Calculated properties

With r2SCAN+rVV10, we obtain for the reaction O-Co(iPr-amd)* + NH3 → O-Co(NH2)* + HiPr-amd (co-reactant's ligand exchange; following O-H* + Co(iPr-amd)2 → O-Co(iPr-amd)* + HiPr-amd; the grafted Co is bonded to one O and one OH of the surface; iPr-amd = N,N'-diisopropylacetamidinato) on low-cristobalite SiO<sub>2</sub>(101) with 4.9 single silanol groups per square nanometre (1.63 nm² cell) (remark: the reference surface isn't in its lowest form; the reference surface relaxed to a lower form) a ΔZPE‡ (transition state minus adsorbed state) of -0.14 eV, a zero-point vibrational contribution to the energy of the activated complex, relative to the separated reactants of -0.02 eV, a change in zero-point energy on adsorption, before reaction of 0.13 eV and a change in zero-point energy from the separated reactants to the separated products of 0.06 eV.